dissociative electron attachment to gas-phase GaBr$_3$(CO) yielding Br⁻ and GaBr$_2$(CO) / ωB97M-V//ωB97X-D3(BJ) (remark: not checked against measurements) / thermochemical threshold at 0 K 0.28 eV
EI fragmentation pathway VH + e⁻ → V⁺ + H + 2e⁻ (gas phase) / PBE0-D3(BJ)//ωB97X-D3(BJ) (remark: not checked against measurements) / thermochemical threshold at 0 K 9.20 eV
gas-phase dissociative electron attachment e⁻ + CoCp(NH3) → Co(NH3) + Cp⁻ / r²SCAN-D4//ωB97X-D3(BJ) (remark: not checked against measurements; a ground state's spin is unsure) / thermochemical threshold at 0 K 1.84 eV
the gas-phase ion-pair formation e⁻ + SiMe2I → SiMeI⁺ + CH3⁻ + e⁻ / ωB97M-V//ωB97X-D3(BJ) (remark: not checked against measurements) / thermochemical threshold at 0 K 10.57 eV
dissociative ionization of gaseous AsOF$_2$ into AsOF + F⁺ + 2 e⁻ by electron impact / ωB97M-V//ωB97X-D3(BJ) (remark: not checked against measurements) / thermochemical threshold at 0 K 19.86 eV
gas-phase dissociative ionization e⁻ + CuCl(NCMe) → CuCl + MeCN⁺ + 2 e⁻, NCMe: acetonitrile / r²SCAN-D4//ωB97X-D3(BJ) (remark: not checked against measurements) / thermochemical threshold at 0 K 13.77 eV
gas-phase dissociative electron attachment e⁻ + FeMe2 → FeMe⁻ + CH3 / ωB97M-V//ωB97X-D3(BJ) (remark: not checked against measurements) / thermochemical threshold at 0 K 1.82 eV
AlFCl⁻ formation by electron attachment to gas-phase AlFCl$_2$ with loss of a neutral chlorine atom / PBE0-D3(BJ)//ωB97X-D3(BJ) (remark: not checked against measurements) / thermochemical threshold at 0 K 2.74 eV
dissociative ionization of gas-phase SiO$_2$ by electron impact to give SiO⁺ + O + 2e⁻ / CCSD(T)//ωB97X-D3(BJ) (remark: not checked against measurements) / thermochemical threshold at 0 K 15.90 eV
gas-phase dissociative ionization e⁻ + GaCl(OiPr) → GaCl⁺ + OiPr + 2 e⁻ / CCSD(T)//ωB97X-D3(BJ) (remark: not checked against measurements) / thermochemical threshold at 0 K 11.56 eV
gas-phase dissociative electron attachment e⁻ + SnMeF → SnF⁻ + CH3 / ωB97M-V//ωB97X-D3(BJ) (remark: not checked against measurements) / thermochemical threshold at 0 K 1.37 eV
gas-phase ion-pair formation e⁻ + Mo(NtBu)(NMe2)2 → Mo(NtBu)(NMe2)⁺ + NMe2⁻ + e⁻ / ωB97M-V//ωB97X-D3(BJ) (remark: not checked against measurements; a ground state's spin is unsure) / thermochemical threshold at 0 K 8.95 eV